First-principles data

Compound	Method	Elastic constant C24 [GPa]	Elastic constant C25 [GPa]	Elastic constant C26 [GPa]	Elastic constant C34 [GPa]	Elastic constant C35 [GPa]	Elastic constant C36 [GPa]
rhodonite (manganese metasilicate)	r2SCAN+U	1.9	-9.6	2.5	15.6	11.6	-0.4